| Crystal | Space group | Case | Functional | Remark | Formation energy [eV] |
|---|---|---|---|---|---|
| N5Nb2Zr3 | C2/m, no. 12 | neutral H_i center, 30 atoms per supercell, pure elements as reference | rev-vdW-DF2 | doubtful: it includes the strain energy of another functional's geometry | 1.4 |
| Hf4N4Nb | I4/m, no. 87 | neutral Hf_Nb center, 36 atoms per supercell, pure elements as reference | PBEsol | - | -0.4 |
| AgGeRhS4 | Imma, no. 74 | neutral v_Rh center, 28 atoms per supercell, pure elements as reference | PBEsol | doubtful | 4.4 |
| Cr2K2O8Pb | R-3m, no. 166 | neutral v_Cr center, 26 atoms per supercell, pure elements as reference | r2SCAN | doubtful | 11.2 |
| HfN4Nb2V | P3m1, no. 156 | neutral Va_Nb center (site 1 of 2), 32 atoms per supercell, pure elements as reference | r2SCAN | - | 3.2 |
| BrCl3CuFe | P1, no. 1 | neutral Fe_Cu center, 24 atoms per supercell, pure elements as reference | MACE-MPA-0 (machine-learned potential) | - | 0.2 |
| Ag4BaCa2La | R-3m, no. 166 | neutral La_Ag center (next to 6 Ag, 3 Ba, 4 Ca and 1 La), 32 atoms per supercell, pure elements as reference | MACE-MPA-0 (machine-learned potential) | - | 1.7 |
| Nb2P3Ta | Cm, no. 8 | neutral H_i center, 48 atoms per supercell, pure elements as reference | r2SCAN+SOC | doubtful: it includes the strain energy of another functional's geometry | -0.1 |
| HfO9Sr3V2 | P-3m1, no. 164 | neutral Va_Sr center (site 1 of 2), 30 atoms per supercell, pure elements as reference | HSE06 | doubtful: it includes the strain energy of another functional's geometry | 7.2 |
| Ge3Se5Sn3Te | P3m1, no. 156 | neutral v_Sn center (site 1 of 3), 36 atoms per supercell, pure elements as reference | BLYP | doubtful: it includes the strain energy of another functional's geometry | -0.1 |
| HfS4Sn | C2/m, no. 12 | neutral S_i center, 36 atoms per supercell, pure elements as reference | r2SCAN+D3(BJ)-ATM | - | 0.8 |
| Fe3Mg2P | R-3m, no. 166 | neutral v_Fe center, 24 atoms per supercell, pure elements as reference | MACE-MPA-0 (machine-learned potential) | not the ground state | 0.9 |
| GaMn2Rh | F-43m, no. 216 | neutral v_Rh center, 32 atoms per supercell, pure elements as reference | N12 | not the ground state; doubtful: it includes the strain energy of another functional's geometry | -1.5 |
| Ga3RhSr | I4mm, no. 107 | neutral v_Rh center, 25 atoms per supercell, pure elements as reference | r2SCAN | - | 1.8 |
| ordered YGa0.75Al0.25 | Pmm2, no. 25 | neutral v_Y center (next to 2 Al and 5 Ga), 32 atoms per supercell, pure elements as reference | PET-MAD-S 1.6 (machine-learned potential) | - | 3.5 |
| MoSTe | P-6m2, no. 187 | neutral S_Te center, 54 atoms per supercell, pure elements as reference | MS-B86bl | doubtful: it includes the strain energy of another functional's geometry | -1.0 |